{"compound": "RbNaY2Cl8", "space_group": "P2/m", "method": "r2SCAN+rVV10", "electron density of states mass [m_e]": 4.6, "effective density of conduction states at 300 K [per cm³]": 2.4e+20, "distance to the next conduction band [eV]": 0.53, "hole mass [m_e]": 7.6, "hole density of states mass [m_e]": 11, "effective density of valence states at 300 K [per cm³]": 9.3e+20}
{"compound": "CuFeP₂O₈", "space_group": "P2₁/m, No. 11", "method": "r2SCAN+U", "electron density of states mass [m_e]": 4.1, "effective density of conduction states at 300 K [per cm³]": 2.1e+20, "distance to the next conduction band of its spin [eV]": 0.37, "hole mass [m_e]": 7.7, "hole density of states mass [m_e]": 12, "effective density of valence states at 300 K [per cm³]": 1.1e+21}
{"compound": "PaAc₃Sr₂N₆", "space_group": "C2/m, No. 12", "method": "DFT (r2SCAN)", "electron density of states mass [m_e]": 1.5, "effective density of conduction states at 300 K [per cm³]": 4.5e+19, "distance to the next conduction band [eV]": 0.58, "hole mass [m_e]": 1.2, "hole density of states mass [m_e]": 3.4, "effective density of valence states at 300 K [per cm³]": 1.6e+20}
{"compound": "Rb₂CuFeC₆N₆", "space_group": "I4/mmm, No. 139", "method": "DFT (r2SCAN)", "electron density of states mass [m_e]": 4.5, "effective density of conduction states at 300 K [per cm³]": 2.4e+20, "distance to the next conduction band of its spin [eV]": 3.07, "distance to the conduction bottom of the other spin [eV]": 3.06, "hole mass [m_e]": 3.2, "hole density of states mass [m_e]": 9.3}